DFT results

* Ta2Al [I41/amd], V_Ta^0 (next to 4 Al and 8 Ta), Al-rich limit, 24-atom supercell: HSE (remark: doubtful: it includes the strain energy of another functional's geometry) E_f 2.62 eV